[PBE0] monoclinic ordered Ba0.2Sr0.8O (space group C2/m): volume = 17.9 Å³/atom
[DFT (r2SCAN)] monoclinic In3TlMg6 (space group P2_1/m): volume = 22.7 Å³/atom
[DFT (r2SCAN)] LiAu3 (space group Pm-3m), (110) surface: surface energy = 1.02 J/m2
[DFT (r2SCAN)] Er2Ni2Cd (space group P4/mbm): volume = 19.0 Å³/atom
[r2SCAN+rVV10 with independent particles and HSE06's gap, where absorption reaches 1 per μm] monoclinic AlCsS2 (space group C2/c) (remark: 0.42 eV above the gap): photon energy at which absorption reaches 1 per μm = 4.67 eV
[DFT (r2SCAN)] orthorhombic Ga3NiY4 (space group Pmm2): largest atomic moment = 0.11 μB, magnetisation = 0.02 T, size of the spin polarisation at Fermi level = 1 %, lead of parallel spins over the best other order = 6 meV per magnetic atom
[r2SCAN+rVV10, with independent particles] monoclinic In2Cu2La (space group C2/m): film's extinction coefficient k at 193 nm = 1.97, film's refractive index n at 193 nm = 0.99
[DFT (r2SCAN)] tetragonal Nb2LaGe2 (space group I4/mmm): energy of formation = -0.68 eV/atom
[DFT (r2SCAN)] SrTi2O5 (space group Cmcm), (021) surface: surface energy = 0.79 J/m2
[hybrid DFT (HSE06)] half-Heusler LuPdSb (space group F-43m): calculated least direct gap = 1.08 eV
[r2SCAN+rVV10] In2Sn3S7 (space group P21/m): bulk modulus = 45 GPa
[DFT (r2SCAN)] orthorhombic La2Sr2O5 (space group Cmcm): energy of formation = -3.31 eV/atom
[DFT (r2SCAN)] orthorhombic Ni2MgO3 (space group Immm): volume = 9.1 Å³/atom
[a model fitted to full electron-phonon transport (PBEsol, on bands fitted to HSE06's, with spin-orbit coupling)] hexagonal MoMgN2 (space group P6_3/mmc): best power factor with electrons, as a mean over directions, by a model fitted to full matrix elements = 55 μW/(cm K²)
[DFT (r2SCAN)] rhombohedral MgSb2Te4 (space group R-3m): electronic permittivity by r2SCAN = 19.94
[r2SCANh] hexagonal BaAlBO3F2 (space group P-62c): electronic permittivity = 2.62, lowest optical vibration at Γ = 81 cm⁻¹, highest vibration at Γ, with the longitudinal shift = 1400 cm⁻¹